Simulation summary

We ran OFR2 on neutral antisite W on the Mn sublattice (W_Mn) (8-fold site) in Ti2WMn3 (P4/mmm) (periodic cell with 24 atoms) and found that its density of states within about 0.4 eV of the Fermi level is 0.661 states/eV per atom, its spin polarisation near the Fermi level is -20.99 %, its net spin moment of the cell is 2.629 μB and its largest spin moment on one atom is 1.138 μB. When SnGeTeS3 (P1) is calculated with PBEsol, the density is 4.079 g/cm³, the mean distance to the nearest neighbour is 2.327 Å, the lattice constant a is 5.712 Å, the lattice constant b is 6.012 Å, the lattice constant c is 6.273 Å and the mean distance from S to its 2 nearest neighbours is 2.338 Å.